Relaxed structures from a DFT study of SiF3 adsorbed on Co/Si-terminated CoSi2(110)

They can include metastable forms and reference structures, such as a clean host or a free molecule. Learned potentials proposed many of the starting structures, and made any amorphous part.

A slab (Co30F3Si61), relaxed in rev-vdW-DF2 with the first 54 atoms held:
94
Lattice="11.3475 0 0 -3.7825 10.6985 0 0 0 25" pbc="T T F"
Co 0 0 6
Si 6.935 0.446 6
Si 9.456 1.337 6
Co 5.043 1.783 6
Si 0.63 2.229 6
Si 3.152 3.12 6
Co -1.261 3.566 6
Si 5.674 4.012 6
Si 8.195 4.904 6
Co 3.783 5.349 6
Si -0.63 5.795 6
Si 1.891 6.687 6
Co -2.522 7.132 6
Si 4.413 7.578 6
Si 6.935 8.47 6
Co 2.522 8.915 6
Si -1.891 9.361 6
Si 0.63 10.253 6
Si 1.261 0.446 7.891
Co 8.195 0.892 7.891
Si 3.783 1.337 7.891
Si 6.304 2.229 7.891
Co 1.891 2.675 7.891
Si 8.826 3.12 7.891
Si 0 4.012 7.891
Co 6.935 4.458 7.891
Si 2.522 4.904 7.891
Si 5.043 5.795 7.891
Co 0.63 6.241 7.891
Si 7.565 6.687 7.891
Si -1.261 7.578 7.891
Co 5.674 8.024 7.891
Si 1.261 8.47 7.891
Si 3.782 9.361 7.891
Co -0.63 9.807 7.891
Si 6.304 10.253 7.891
Co 0 0 9.783
Si 6.935 0.446 9.783
Si 9.456 1.337 9.783
Co 5.043 1.783 9.783
Si 0.63 2.229 9.783
Si 3.152 3.12 9.783
Co -1.261 3.566 9.783
Si 5.674 4.012 9.783
Si 8.195 4.904 9.783
Co 3.783 5.349 9.783
Si -0.63 5.795 9.783
Si 1.891 6.687 9.783
Co -2.522 7.132 9.783
Si 4.413 7.578 9.783
Si 6.935 8.47 9.783
Co 2.522 8.915 9.783
Si -1.891 9.361 9.783
Si 0.63 10.253 9.783
Co 1.881 2.676 11.607
Co 0.627 6.249 11.607
Co -0.626 9.797 11.607
Si 1.273 0.442 11.691
Co 8.201 0.894 11.714
Si 3.776 1.333 11.683
Si 6.287 2.24 11.678
Si 8.847 3.132 11.7
Si -0.002 4.024 11.696
Co 6.944 4.459 11.672
Si 2.515 4.906 11.684
Si 5.037 5.777 11.678
Si 7.588 6.687 11.701
Si -1.264 7.577 11.707
Co 5.677 8.025 11.71
Si 1.267 8.469 11.704
Si 3.785 9.363 11.672
Si 6.329 10.259 11.704
Si 6.825 0.418 13.466
Si 9.562 1.377 13.495
Co 5.014 1.777 13.545
Si 3.096 3.102 13.54
Si 5.619 3.995 13.509
Si 8.24 4.92 13.514
Co 3.758 5.339 13.546
Si 4.312 7.536 13.466
Si 7.038 8.498 13.491
Co 0.051 0.012 13.567
Si 0.698 2.263 13.564
Co -1.232 3.594 13.574
Si -0.538 5.829 13.579
Si 1.824 6.675 13.574
Co -2.486 7.133 13.581
Co 2.542 8.922 13.614
Si -1.802 9.385 13.581
Si 0.573 10.217 13.57
Si 3.023 9.09 15.811
F 4.503 9.64 16.161
F 2.934 7.698 16.615
F 2.045 10.077 16.623

A slab (Co30F3Si61), relaxed in rev-vdW-DF2 with the first 54 atoms held:
94
Lattice="11.3475 0 0 -3.7825 10.6985 0 0 0 25" pbc="T T F"
Co 0 0 6
Si 6.935 0.446 6
Si 9.456 1.337 6
Co 5.043 1.783 6
Si 0.63 2.229 6
Si 3.152 3.12 6
Co -1.261 3.566 6
Si 5.674 4.012 6
Si 8.195 4.904 6
Co 3.783 5.349 6
Si -0.63 5.795 6
Si 1.891 6.687 6
Co -2.522 7.132 6
Si 4.413 7.578 6
Si 6.935 8.47 6
Co 2.522 8.915 6
Si -1.891 9.361 6
Si 0.63 10.253 6
Si 1.261 0.446 7.891
Co 8.195 0.892 7.891
Si 3.783 1.337 7.891
Si 6.304 2.229 7.891
Co 1.891 2.675 7.891
Si 8.826 3.12 7.891
Si 0 4.012 7.891
Co 6.935 4.458 7.891
Si 2.522 4.904 7.891
Si 5.043 5.795 7.891
Co 0.63 6.241 7.891
Si 7.565 6.687 7.891
Si -1.261 7.578 7.891
Co 5.674 8.024 7.891
Si 1.261 8.47 7.891
Si 3.782 9.361 7.891
Co -0.63 9.807 7.891
Si 6.304 10.253 7.891
Co 0 0 9.783
Si 6.935 0.446 9.783
Si 9.456 1.337 9.783
Co 5.043 1.783 9.783
Si 0.63 2.229 9.783
Si 3.152 3.12 9.783
Co -1.261 3.566 9.783
Si 5.674 4.012 9.783
Si 8.195 4.904 9.783
Co 3.783 5.349 9.783
Si -0.63 5.795 9.783
Si 1.891 6.687 9.783
Co -2.522 7.132 9.783
Si 4.413 7.578 9.783
Si 6.935 8.47 9.783
Co 2.522 8.915 9.783
Si -1.891 9.361 9.783
Si 0.63 10.253 9.783
Co 1.896 2.665 11.607
Co 0.62 6.242 11.608
Co -0.634 9.815 11.607
Si 1.258 0.445 11.707
Co 8.199 0.893 11.71
Si 3.789 1.337 11.705
Si 6.306 2.231 11.672
Si 8.851 3.127 11.704
Si 0.012 4.009 11.692
Co 6.94 4.46 11.714
Si 2.515 4.899 11.683
Si 5.027 5.806 11.678
Si 7.586 6.698 11.7
Si -1.263 7.59 11.696
Co 5.683 8.025 11.673
Si 1.254 8.472 11.685
Si 3.777 9.344 11.677
Si 6.327 10.254 11.701
Si 6.834 0.403 13.465
Si 9.56 1.365 13.491
Si 5.564 3.985 13.465
Si 8.3 4.943 13.495
Co 3.753 5.343 13.545
Si 1.836 6.668 13.54
Si 4.357 7.561 13.508
Si 6.981 8.487 13.513
Co 2.498 8.906 13.546
Co 0.036 0.002 13.581
Co 5.065 1.791 13.614
Si 0.72 2.253 13.582
Si 3.095 3.085 13.57
Co -1.211 3.578 13.567
Si -0.563 5.829 13.564
Co -2.492 7.16 13.574
Si -1.799 9.395 13.579
Si 0.563 10.241 13.574
Si 5.557 1.962 15.808
F 7.042 2.505 16.15
F 5.463 0.573 16.615
F 4.589 2.957 16.622

A slab (Co30F3Si61), relaxed in rev-vdW-DF2 with the first 54 atoms held:
94
Lattice="11.3475 0 0 -3.7825 10.6985 0 0 0 25" pbc="T T F"
Co 0 0 6
Si 6.935 0.446 6
Si 9.456 1.337 6
Co 5.043 1.783 6
Si 0.63 2.229 6
Si 3.152 3.12 6
Co -1.261 3.566 6
Si 5.674 4.012 6
Si 8.195 4.904 6
Co 3.783 5.349 6
Si -0.63 5.795 6
Si 1.891 6.687 6
Co -2.522 7.132 6
Si 4.413 7.578 6
Si 6.935 8.47 6
Co 2.522 8.915 6
Si -1.891 9.361 6
Si 0.63 10.253 6
Si 1.261 0.446 7.891
Co 8.195 0.892 7.891
Si 3.783 1.337 7.891
Si 6.304 2.229 7.891
Co 1.891 2.675 7.891
Si 8.826 3.12 7.891
Si 0 4.012 7.891
Co 6.935 4.458 7.891
Si 2.522 4.904 7.891
Si 5.043 5.795 7.891
Co 0.63 6.241 7.891
Si 7.565 6.687 7.891
Si -1.261 7.578 7.891
Co 5.674 8.024 7.891
Si 1.261 8.47 7.891
Si 3.782 9.361 7.891
Co -0.63 9.807 7.891
Si 6.304 10.253 7.891
Co 0 0 9.783
Si 6.935 0.446 9.783
Si 9.456 1.337 9.783
Co 5.043 1.783 9.783
Si 0.63 2.229 9.783
Si 3.152 3.12 9.783
Co -1.261 3.566 9.783
Si 5.674 4.012 9.783
Si 8.195 4.904 9.783
Co 3.783 5.349 9.783
Si -0.63 5.795 9.783
Si 1.891 6.687 9.783
Co -2.522 7.132 9.783
Si 4.413 7.578 9.783
Si 6.935 8.47 9.783
Co 2.522 8.915 9.783
Si -1.891 9.361 9.783
Si 0.63 10.253 9.783
Co 8.191 0.901 11.607
Co 6.938 4.45 11.607
Co 5.684 8.023 11.608
Si 1.236 0.439 11.704
Si 3.78 1.335 11.672
Si 6.298 2.229 11.705
Co 1.887 2.674 11.71
Si 8.828 3.122 11.707
Si -0.023 4.011 11.701
Si 2.528 4.921 11.678
Si 5.05 5.793 11.685
Co 0.621 6.239 11.672
Si 7.567 6.675 11.696
Si -1.282 7.567 11.7
Si 1.278 8.459 11.678
Si 3.789 9.366 11.684
Co -0.636 9.805 11.714
Si 6.292 10.256 11.691
Si 0.526 2.201 13.491
Si 3.253 3.163 13.465
Co 3.806 5.359 13.546
Si -0.676 5.778 13.513
Si 1.946 6.703 13.508
Si 4.469 7.597 13.54
Co 2.551 8.921 13.545
Si -1.997 9.322 13.495
Si 0.739 10.28 13.466
Si 6.991 0.481 13.57
Si 9.367 1.313 13.582
Co 5.022 1.776 13.614
Co 10.05 3.565 13.581
Si 5.741 4.024 13.574
Si 8.102 4.869 13.579
Co 8.797 7.105 13.574
Si 6.867 8.435 13.564
Co 7.515 10.687 13.567
Si 4.535 1.605 15.809
F 3.046 1.077 16.154
F 5.495 0.599 16.62
F 4.646 2.993 16.618

A slab (Co30F3Si61), relaxed in rev-vdW-DF2 with the first 54 atoms held:
94
Lattice="11.3475 0 0 -3.7825 10.6985 0 0 0 25" pbc="T T F"
Co 0 0 6
Si 6.935 0.446 6
Si 9.456 1.337 6
Co 5.043 1.783 6
Si 0.63 2.229 6
Si 3.152 3.12 6
Co -1.261 3.566 6
Si 5.674 4.012 6
Si 8.195 4.904 6
Co 3.783 5.349 6
Si -0.63 5.795 6
Si 1.891 6.687 6
Co -2.522 7.132 6
Si 4.413 7.578 6
Si 6.935 8.47 6
Co 2.522 8.915 6
Si -1.891 9.361 6
Si 0.63 10.253 6
Si 1.261 0.446 7.891
Co 8.195 0.892 7.891
Si 3.783 1.337 7.891
Si 6.304 2.229 7.891
Co 1.891 2.675 7.891
Si 8.826 3.12 7.891
Si 0 4.012 7.891
Co 6.935 4.458 7.891
Si 2.522 4.904 7.891
Si 5.043 5.795 7.891
Co 0.63 6.241 7.891
Si 7.565 6.687 7.891
Si -1.261 7.578 7.891
Co 5.674 8.024 7.891
Si 1.261 8.47 7.891
Si 3.782 9.361 7.891
Co -0.63 9.807 7.891
Si 6.304 10.253 7.891
Co 0 0 9.783
Si 6.935 0.446 9.783
Si 9.456 1.337 9.783
Co 5.043 1.783 9.783
Si 0.63 2.229 9.783
Si 3.152 3.12 9.783
Co -1.261 3.566 9.783
Si 5.674 4.012 9.783
Si 8.195 4.904 9.783
Co 3.783 5.349 9.783
Si -0.63 5.795 9.783
Si 1.891 6.687 9.783
Co -2.522 7.132 9.783
Si 4.413 7.578 9.783
Si 6.935 8.47 9.783
Co 2.522 8.915 9.783
Si -1.891 9.361 9.783
Si 0.63 10.253 9.783
Co 8.185 0.892 11.608
Co 6.931 4.466 11.607
Co 5.678 8.014 11.607
Si 1.244 0.457 11.678
Si 3.803 1.349 11.7
Si 6.302 2.24 11.696
Co 1.901 2.676 11.672
Si 8.819 3.123 11.684
Si -0.006 3.994 11.678
Si 2.544 4.904 11.701
Si 5.04 5.794 11.707
Co 0.634 6.242 11.709
Si 7.57 6.686 11.704
Si -1.259 7.58 11.672
Si 1.285 8.476 11.704
Si 3.794 9.358 11.693
Co -0.625 9.809 11.714
Si 6.298 10.248 11.683
Si 9.401 1.319 13.54
Si 0.575 2.212 13.508
Si 3.198 3.138 13.513
Co 10.062 3.557 13.545
Si -0.731 5.754 13.467
Si 1.993 6.714 13.492
Si -2.001 9.332 13.466
Si 0.736 10.292 13.495
Co 7.536 10.692 13.545
Si 7.002 0.479 13.564
Co 5.072 1.81 13.574
Si 5.766 4.046 13.579
Si 8.128 4.892 13.573
Co 3.818 5.351 13.581
Co -2.503 7.139 13.612
Si 4.502 7.603 13.582
Si 6.877 8.434 13.569
Co 2.571 8.927 13.568
Si -2.04 7.302 15.813
F -0.566 7.859 16.175
F 9.218 5.908 16.613
F 8.319 8.283 16.621

A slab (Co30F3Si61), relaxed in rev-vdW-DF2 with the first 54 atoms held:
94
Lattice="11.3475 0 0 -3.7825 10.6985 0 0 0 25" pbc="T T F"
Co 0 0 6
Si 6.935 0.446 6
Si 9.456 1.337 6
Co 5.043 1.783 6
Si 0.63 2.229 6
Si 3.152 3.12 6
Co -1.261 3.566 6
Si 5.674 4.012 6
Si 8.195 4.904 6
Co 3.783 5.349 6
Si -0.63 5.795 6
Si 1.891 6.687 6
Co -2.522 7.132 6
Si 4.413 7.578 6
Si 6.935 8.47 6
Co 2.522 8.915 6
Si -1.891 9.361 6
Si 0.63 10.253 6
Si 1.261 0.446 7.891
Co 8.195 0.892 7.891
Si 3.783 1.337 7.891
Si 6.304 2.229 7.891
Co 1.891 2.675 7.891
Si 8.826 3.12 7.891
Si 0 4.012 7.891
Co 6.935 4.458 7.891
Si 2.522 4.904 7.891
Si 5.043 5.795 7.891
Co 0.63 6.241 7.891
Si 7.565 6.687 7.891
Si -1.261 7.578 7.891
Co 5.674 8.024 7.891
Si 1.261 8.47 7.891
Si 3.782 9.361 7.891
Co -0.63 9.807 7.891
Si 6.304 10.253 7.891
Co 0 0 9.783
Si 6.935 0.446 9.783
Si 9.456 1.337 9.783
Co 5.043 1.783 9.783
Si 0.63 2.229 9.783
Si 3.152 3.12 9.783
Co -1.261 3.566 9.783
Si 5.674 4.012 9.783
Si 8.195 4.904 9.783
Co 3.783 5.349 9.783
Si -0.63 5.795 9.783
Si 1.891 6.687 9.783
Co -2.522 7.132 9.783
Si 4.413 7.578 9.783
Si 6.935 8.47 9.783
Co 2.522 8.915 9.783
Si -1.891 9.361 9.783
Si 0.63 10.253 9.783
Co 1.891 2.682 11.61
Co 0.635 6.237 11.611
Co -0.62 9.807 11.612
Si 1.266 0.446 11.68
Co 8.189 0.892 11.7
Si 3.778 1.34 11.697
Si 6.282 2.223 11.704
Si 8.835 3.122 11.684
Si 0.004 4.015 11.692
Co 6.932 4.455 11.7
Si 2.526 4.905 11.71
Si 5.025 5.792 11.701
Si 7.572 6.697 11.682
Si -1.258 7.58 11.681
Co 5.664 8.022 11.672
Si 1.266 8.463 11.699
Si 3.764 9.355 11.699
Si 6.315 10.249 11.682
Co 0.022 0.01 13.542
Si 6.851 0.418 13.504
Si 9.54 1.381 13.488
Si 5.588 3.987 13.498
Si 8.292 4.92 13.485
Co -2.499 7.137 13.544
Si 4.363 7.56 13.511
Si 6.991 8.487 13.504
Si -1.845 9.378 13.543
Co 5.007 1.774 13.573
Si 0.689 2.248 13.556
Si 3.074 3.09 13.582
Co -1.223 3.579 13.612
Co 3.753 5.345 13.581
Si -0.573 5.821 13.558
Si 1.81 6.663 13.579
Co 2.499 8.899 13.573
Si 0.566 10.224 13.563
Si -1.051 3.636 15.861
F 0.351 4.177 16.443
F 10.112 2.202 16.575
F 9.197 4.571 16.579
